We ran PBEsol on Ni3Sn [Fm-3m, no. 225] (remark: without LO-TO splitting) and found that its ω_max(Γ) is 240 cm⁻¹.